Calculated properties

CaMg2VO4 (Cmmm) by DFT-HSE06 (remark: not the ground state) => V/N 11 Å^3/atom
Rb2NaInCl4 (P2/m, No. 10) by DFT-r2SCAN => V/N 32 Å^3/atom